First-principles data

bare alpha-Al2O3 (0001), surface Al atom (bonded to 3 O, and to C of the adsorbate; 0.4 Å above the adsorbate-free surface's top heavy atom) beside intact adsorbed GaMe3, surface coverage 0.73 nm⁻² / PBEsol ΔSCF on r²SCAN+rVV10 geometries (remark: its lab check passed, but had no case like this; its calibration, in a metal, may not carry over; at best metastable, as a reacted form is lower) / core-level Al 2p3/2 binding energy (from the vacuum level of the adsorbate-free surface, calibrated to one measured line): 78.54 eV